Calculated properties

At the r2SCAN meta-GGA level, Ir2BaGeAs (I4mm) shows an EFG V_zz (Ir) of 9.57 ×10²¹ V/m² and a η_Q(Ir) of 0.17.
According to HSE06 with spin–orbit coupling, AlMnSi (Pnma) has an intrinsic Seebeck coefficient at 900 K with DOS scattering of -608 μV/K.
At the r2SCAN meta-GGA level, Pd3Au2Al4 (C2/m) shows an EFG V_zz (Au) of -1.96 ×10²¹ V/m², a η_Q(Au) of 0.20, an unsigned quadrupole coupling constant (QCC) of Au of 25.9 MHz and a highest nuclear quadrupole resonance frequency of gold of 13.0 MHz.
At the r2SCAN meta-GGA level, Nb9Te8 (P1) shows an elastic constant C25 of -4.8 GPa, an elastic constant C26 of -6.3 GPa, an elastic constant C34 of 1.1 GPa and an elastic constant C36 of -1.3 GPa.